First-principles data

With HSE06 (relaxed in HSE06), we obtain for a V_O filled by two H in amorphous In2O3 (averaged over sites) (remark: a learned potential made the glass; not checked against measurements; the RPA puts such levels lower in energy) an Ec − ε(2+/0) of -1.16 eV.

Calculations on a Ga atom (bonded to 4 O; 2.54 Å from the defect) at interstitial H (charge -1; as H on metal; nearest metals Zn at 1.7 Å, In at 1.8 Å, Ga at 2.5 Å, Zn at 3.3 Å and Zn at 3.3 Å) in non-crystalline InGaZnO4 formed by cooling at 270 kelvin per picosecond with r2SCAN (remark: such values missed their lab check; a learned potential made the glass; usually not the lowest form at this charge) yield a ⁷¹Ga quadrupolar coupling constant C_Q of -16.5 MHz and an electric field gradient asymmetry parameter of 0.57.

With PBE0-D3(BJ) on r²SCAN+rVV10 geometries, we obtain for the reaction Si-C + NH3 → Si-NH2 + H-C of one molecule with one Si-C bond in a-SiC:H (42 at.% H, Si40C44H60) (attack at Si in 4-fold C coordination, breaking a typical 1.9 Å bond to C, which has 2 H and 2 Si nearest neighbors and bond angles of 106°, 108° and 109° with that bond) (remark: the glass is a bond-switching model) a theoretical E_LUMO − E_HOMO at Γ for the starting cell without the molecule of 4.47 eV, a theoretical Γ-point band gap of the supercell in the pre-reaction complex of 4.46 eV, a theoretical gamma-point energy gap of the simulation cell at the TS geometry of 3.90 eV and a theoretical Γ–Γ gap of the periodic cell in the product configuration of 4.46 eV.

With RPBE, we obtain for Ir vacancy in Ir (Fm-3m) (remark: the same calculation in r2SCAN missed its lab check on diffusion in compounds, but not in pure metals) a formation energy E_f of 1.54 eV.

Calculations on an O atom (bonded to 1 In and 3 Zn; 2.66 Å from the defect) at interstitial H (charge +1; as a hydroxyl; nearest metals Zn at 2.3 Å, Zn at 2.4 Å, Zn at 2.5 Å, Zn at 2.6 Å and Zn at 2.7 Å) in amorphous InZnO_x (In/Zn = 1/3) with HSE06 on r²SCAN geometries (remark: such values missed their lab check; a learned potential made the glass) yield a C_Q (e²qQ/h) of ¹⁷O of -1.53 MHz.

Calculations on the gas-phase reaction Zr(OEt)4 + HF → ZrF(OEt)3 + EtOH with transition-state theory on ωB97M-V//PBE0-D3(BJ) (remark: not checked against measurements; the reactants first form a complex; the barrier from the reactants' complex may be much higher) yield a log10 of the reaction frequency per molecule (s⁻¹) in 100 Pa of co-reactant at 300 °C of 6.4 and a log10 of the reaction frequency per molecule (s⁻¹) in 100 Pa of co-reactant at 400 °C of 5.9.

With r²SCAN+rVV10//rev-vdW-DF2, we obtain for the reaction Mo(CO)6* → Mo(CO)5* + CO* on Si-terminated Mo3Si(110) (remark: this method puts whole depositions too far uphill; a bond is so stretched that an adsorbate may be little more than its pieces) a reaction energy for separately adsorbed reactants and products of -2.17 eV.

Calculations on the gas-phase dissociation RuCpCl(CO)⁺ → RuCpCl + CO⁺ with ωB97M-V//ωB97X-D3(BJ) (remark: not checked against measurements) yield a D(0 K) of 7.70 eV.

With B3LYP-D4/C-PCM, we obtain for the aqueous cleavage of the Zr-O bond of Zr(OH)2F-OZr(OH)3 (a cluster model of ZrO2) by HCl (3 further explicit waters, etchant at 1 mol/L, its parts already together, a path on which the metal first binds the new group) (remark: this method missed its lab check; the metal has fewer neighbors than in many solids, so may react far more easily than its film; the metal may hold too few waters; ωB97M-V's barriers on metals are below measured ones; forms with a further bridge, which can be much lower, were left out) a Gibbs free energy rise ΔG (25 °C, between the two barrier-defining points of ωB97M-V) of 51.6 kJ mol⁻¹.

With r²SCAN-D4//ωB97X-D3(BJ), we obtain for the polar dissociation of an isolated SiF(NH3) molecule to SiF⁻ and NH3⁺ by electron impact (remark: not checked against measurements) a 0 K thermochemical limit for the reaction of 9.80 eV.

Calculations on an O atom (neighbours Ga at 1.89 Å (which has 4 O), In at 2.16 Å (5 O), In at 2.31 Å (6 O), In at 2.35 Å (6 O); 2.71 Å from the defect) at an O vacancy (charge +1; the missing O was bonded to 1 In and 2 Ga; nearest metals Ga at 2.0 Å, In at 2.1 Å, Ga at 2.6 Å, Ga at 2.9 Å and In at 3.6 Å) in amorphous In-Ga oxide (In:Ga = 2:1) with LAK on r²SCAN geometries (remark: not checked against measurements; a learned potential made the glass; the structure isn't a minimum in HSE06; it may ionize in a larger cell; this form is never the stable one in HSE06) yield an oxygen-17 isotropic hyperfine coupling (HFC) of -50.4 MHz, a smallest-magnitude ¹⁷O A-tensor principal component of -44.6 MHz, an intermediate-magnitude principal value of the ¹⁷O hyperfine tensor of -44.7 MHz and a ¹⁷O hyperfine principal value (largest in magnitude) of -61.9 MHz.

Calculations on scission of surface-bound CHNH into surface-bound CH and NH on the Ni/Si termination of NiSi(111) with rev-vdW-DF2 (remark: this method missed its lab check) yield an intrinsic activation energy of the surface step, from the adsorbed reactant of 1.04 eV.

Calculations on an unsupported (001) nanosheet comprising 6 cationic layers of orthorhombic Pca21-HfO2 (polar axis ∥ c, per 1×2 cell of 52 Å²: 2 OH⁻ on the positive face, 2 H⁺ on the negative face, 2 Nd-for-Hf substitutions, 1 O vacancy, with Nd in the surface cation layer at the negative end of the polarization) with r²SCAN on r²SCAN+rVV10 geometries (remark: the same calculation in r2SCAN+rVV10 missed its lab check; the doped film is only metastable with the dopants in the middle) yield a segregation energy from the film's middle (negative if favorable) of -0.668 eV per Nd.

Calculations on a tungsten interstitial (W_i) in sinoite (Si2ON2) with r²SCAN with HSE06 band edges (remark: a lower state may be missing; spin-orbit coupling matters here, and is left out; less sure for a partly filled d or f shell; the host's gap may be too narrow) yield an ε(0/1−) − Ev of 4.23 eV, an Ec − ε(0/1−) of 2.39 eV, an ε(1−/2−) − Ev of 5.37 eV and an Ec − ε(1−/2−) of 1.24 eV.

Calculations on amorphous SiO2 with 4.1 F per nm², with adsorbed RuO4 (coverage 0.69 × 10¹⁴ cm⁻², molecular state) with r²SCAN+rVV10 (remark: not checked against measurements; one small patch, and a learned potential made the glass; the surface is metastable, as it has a lower form) yield a ΔE_ads (negative means binding) of -0.51 eV.

Calculations on ZrCp(NMe2)3 adsorbed on hydroxylated anatase TiO2(001), with 4.7 terminal OH per nm² (coverage 0.78 × 10¹⁴ cm⁻², molecular state) with rev-vdW-DF2//r²SCAN+rVV10 (remark: not checked against measurements; the real surface's reconstruction is left out; at best metastable, as a reacted form is lower in r2SCAN+rVV10) yield a ΔE_ads (negative means binding) of -0.80 eV.